DFT results

We ran a mean-field microkinetic model on RPBE//rev-vdW-DF2 (worse than guessing on published processes) on thermal ALD of Mo on Mo(110) from Mo((CH3)3CN)2Cl2, then N2H4 (doses: 10 Pa for 2 s then 100 Pa for 10 s, with 5 s purges) (remark: this model missed its lab check; the model has no sink for the precursor's carbon, so any that stays limits growth; no growth of Mo, with solid Mo2C favoured; that may be false, as this functional puts deposition too far uphill) and found that its net Mo growth per cycle (100 °C) is 0.00 atoms/nm², its net Mo growth per cycle (200 °C) is 0.00 atoms/nm², its net Mo growth per cycle (300 °C) is 0.00 atoms/nm² and its net Mo growth per cycle (400 °C) is 0.00 atoms/nm².